According to r²SCAN+rVV10, a single Au adatom on Cu(110) under 3% of biaxial compression has a shortest distance to an Cu atom at the transition state of the lowest-barrier hop of 2.43 Å, an adatom height at the transition state of the easiest hop, relative to the clean surface's outermost atom of 1.40 Å, a Bader charge at the saddle point for the most favorable hop of -0.39 e and an abs(μ_spin) on the adatom (Hirshfeld, easiest-hop saddle) of 0.00 Bohr magnetons.